{"compound": "tetragonal In1 Pd4 Sb1 Sn2", "space_group": "I4/mmm", "method": "WC", "remark": "doubtful: it includes the strain energy of another functional's geometry", "formation energy per atom [eV/atom]": -0.2}
{"compound": "cubic O3 Ti1 V1", "space_group": "Pm-3m", "method": "PET-OMat-S (machine-learned potential)", "remark": "not the ground state", "K0 [GPa]": 186}
{"compound": "hexagonal C1 Ge1 Sn2", "space_group": "P-6m2", "method": "r2SCAN", "volume [Å³ per atom]": 23}
{"compound": "Mg2Ta3O8", "space_group": "C2/m", "system": "on the lattice of Mg2V3O8", "method": "HSE06", "remark": "doubtful: a missing or small moment may come from starting with too little spin, or none", "calculated energy band gap [eV]": 0.0}
{"compound": "Ca8Pd6CuAg", "space_group": "Fmm2", "system": "-4.5% biaxial strain in the (100) plane", "method": "OFR2", "density of electronic states g(E) within roughly 0.4 eV on either side of the Fermi level [states/eV per atom]": 0.393}
{"compound": "monoclinic Cd1 Hf1 O7 Si2", "space_group": "C2", "method": "M08-SO", "calculated smallest direct gap [eV]": 8.571, "median photon energy hν for optical transitions [eV]": 16.02}
{"compound": "orthorhombic Cu2 Pd1 Si1", "space_group": "Amm2", "method": "r2SCAN", "mass density [g cm⁻³]": 8.519, "nearest-neighbor distance averaged over all atoms [Å]": 2.445, "lattice parameter a [Å]": 3.852, "lattice constant b [Å]": 2.751, "unit cell dimension c [Å]": 9.623, "min. NN distance for Pd [Å]": 2.529}
{"compound": "trigonal Li14 N6 O3 P2", "space_group": "P-3", "system": "(0001) biaxial strain, ε = -2.4%", "method": "r2SCAN", "remark": "doubtful", "direction-averaged hole mass mh (harmonic mean) [mₑ]": 2.212}
{"compound": "orthorhombic Co4 Fe4 Ni1 Pt1", "space_group": "Amm2", "system": "at a pressure of 15 GPa", "method": "PBEsol+DMFT", "highest long-lived on-site d-electron moment in the paramagnetic (PM) phase [Bohr magnetons]": 1.729, "largest instantaneous d-electron local moment [Bohr magnetons]": 2.328}
{"compound": "tetragonal Al4 Cr1 Fe5", "space_group": "P4/mmm", "method": "PBEsol", "lattice parameter a [Å]": 2.811, "unit cell dimension c [Å]": 14.26, "mass density [g cm⁻³]": 6.472, "nearest-neighbor distance averaged over all atoms [Å]": 2.427, "shortest bond length from Al to its first coordination sphere [Å]": 2.437, "maximum first-shell Al–neighbour separation r_max [Å]": 2.850}
{"compound": "tetragonal Au1 K3 Na2 O2 Te1", "space_group": "P-4m2", "system": "(001) biaxial strain, ε = +2%", "method": "MACE-MPA-0 (machine-learned potential)", "strain energy per atom [meV/atom]": 3.061, "mean in-plane normal stress in the tension-positive convention [GPa]": 0.842}
{"compound": "C4HN5", "space_group": "P21/c", "method": "PBEsol+D3(BJ)", "calculated smallest direct gap [eV]": 3.972}
{"compound": "cubic Ir7 Ni1", "space_group": "Fm-3m", "system": "uniaxially strained by +1.5% along [110]", "method": "PBEsol+DMFT", "highest long-lived on-site d-electron moment in the paramagnetic (PM) phase [Bohr magnetons]": 0.323, "largest instantaneous d-electron local moment [Bohr magnetons]": 1.038, "quasiparticle mass enhancement": 1.194}
{"compound": "monoclinic Cl4 H2 Si2", "space_group": "P21/c", "system": "uniaxially strained by +0.5% along [001]", "method": "LAK", "remark": "doubtful", "direction-averaged hole mass mh (harmonic mean) [mₑ]": 6.361}
{"compound": "orthorhombic N", "space_group": "Immm", "system": "at a pressure of 3 GPa", "method": "r2SCANh", "absorption edge at α = 10 μm⁻¹ [eV]": 9.036, "589 nm reflectivity [%]": 3.979, "589 nm refractive index": 1.498, "optical constant k at λ = 589 nm": 0.000, "193 nm refractive index": 1.624, "optical constant k at λ = 193 nm": 0.000, "experimental value": "N2 (solid) at ambient pressure: refractive index 1.22 (4 K)"}
{"compound": "rhombohedral Al1 B2 Ga2 P5", "space_group": "R3m", "system": "uniaxially strained by -2% along [0001]", "method": "PBEsol", "calculated smallest direct gap [eV]": 0.664}
{"compound": "rhombohedral Mo5 Ti2", "space_group": "R-3m", "method": "PBEsol", "volume [Å³ per atom]": 15}
{"compound": "monoclinic Cu1 O2 Sn1", "space_group": "C2/m", "system": "(010) biaxial strain, ε = -1.5%", "method": "MACE-MPA-0+D3(BJ) (machine-learned potential)", "volume [Å³ per atom]": 17}
{"compound": "tetragonal Ba1 Bi1 Ca1 F1", "space_group": "P4/nmm", "method": "HSE06", "calculated smallest direct gap [eV]": 1.677}
{"compound": "triclinic C10H8Br2Cl2N2Pd", "space_group": "P-1", "system": "at a pressure of 2 GPa", "method": "r2SCAN+D3(BJ)", "remark": "without LO-TO splitting", "top zone-centre optical mode [cm^-1]": 3252}
{"compound": "orthorhombic Ce2 Fe3 Ge9 La1", "space_group": "Fmm2", "method": "r2SCAN", "density of electronic states g(E) within roughly 0.4 eV on either side of the Fermi level [states/eV per atom]": 1.125}
{"compound": "cubic H3 Ru1", "space_group": "Pm-3m", "system": "lattice parameters set to FeH3 values", "method": "r2SCAN", "K0 [GPa]": 576}
{"compound": "wolframite-type FeNbO4", "system": "(001) biaxial strain, ε = +2%", "method": "mBJ", "net magnetic moment μ [μB/atom]": 0.8}
{"compound": "monoclinic P2 S1 Se1 Te1", "space_group": "C2/m", "method": "HSE06+D3(BJ)", "calculated smallest direct gap [eV]": 1.087}
{"compound": "Ba2Ga3Al4Ge", "space_group": "P-4m2", "system": "+1.5% biaxial strain in the (001) plane", "method": "HSE03", "density of electronic states g(E) within roughly 0.2 eV on either side of the Fermi level [states/eV per atom]": 0.202, "strain energy per atom [meV/atom]": 3.321, "mean in-plane normal stress in the tension-positive convention [GPa]": 1.516}
{"compound": "fcc Ag", "system": "(111) biaxial strain, ε = -0.75%", "method": "HSE06", "remark": "doubtful: the k-mesh, or the interpolation on it, may be too coarse", "strain energy per atom [meV/atom]": 0.056, "mean in-plane normal stress in the tension-positive convention [GPa]": -0.453}
{"compound": "monoclinic Cu4 Gd1 Sc1", "space_group": "P21/m", "method": "PBEsol", "mass density [g cm⁻³]": 7.800, "nearest-neighbor distance averaged over all atoms [Å]": 2.544, "lattice parameter a [Å]": 7.123, "lattice constant b [Å]": 6.497, "unit cell dimension c [Å]": 8.399, "∠(a, c) of the conventional cell [°]": 90.19}
{"compound": "orthorhombic Ge4 Se5 Sn1", "space_group": "Immm", "system": "uniaxially strained by -1% along [001]", "method": "SOGGA11", "strain energy per atom [meV/atom]": 0.706, "stress along the uniaxial loading direction (positive for tension) [GPa]": -0.889}
{"compound": "Ba2HgMoO6", "space_group": "I4/m", "method": "HSE12", "calculated energy band gap [eV]": 3.4}
{"compound": "tetragonal In1 N6 Sc5", "space_group": "P4/mmm", "method": "PBEsol", "remark": "doubtful: the gap is so narrow that the bands may be crossed or inverted", "calculated energy band gap [eV]": 0.0}
{"compound": "rhombohedral Hf1 S6 Ta1 Zr1", "space_group": "R3", "method": "optB88-vdW", "volume [Å³ per atom]": 22}
{"compound": "tetragonal Fe7 Sn1", "space_group": "I4/mmm", "method": "MN15-L", "density of electronic states g(E) within roughly 0.2 eV on either side of the Fermi level [states/eV per atom]": 0.515, "spin polarization around the Fermi energy [%]": -45.99, "largest local spin magnetic moment μ_spin [Bohr magnetons]": 2.829}